When a single GeSe sheet adopting the SnS crystal structure (under +2% biaxial strain, relaxed from a polar initial structure) is calculated with r²SCAN (remark: not checked against measurements), the σ<sub>armchair</sub> (2D, tension positive) is 0.57 N/m and the stress along the zig-zag direction (2D, positive for tension) is 1.13 N/m.
We ran r²SCAN on a single SnTe sheet adopting the SnS crystal structure (initially polar structure relaxed at +2% armchair strain and fixed zigzag cell length) (remark: not checked against measurements) and found that its σ<sub>armchair</sub> (2D, tension positive) is 0.30 N/m and its stress along the zig-zag direction (2D, positive for tension) is 0.29 N/m.
When SnS-structured SnS in the monolayer limit (+4% strain in the ZZ direction, AC lattice constant fixed, relaxed from a polar geometry) is calculated with r²SCAN+rVV10 (remark: not checked against measurements), the σ<sub>armchair</sub> (2D, tension positive) is 0.61 N/m and the stress along the zig-zag direction (2D, positive for tension) is 1.49 N/m.